Calculated properties

r2SCAN meta-GGA gives AlTa7N8 [Fm-3m, #225] a net magnetization of 0.0 μ_B/atom. r2SCAN meta-GGA predicts that Ni7B3 [P63mc, #186] has a bulk resistivity at room temperature of 32 micro-ohm cm.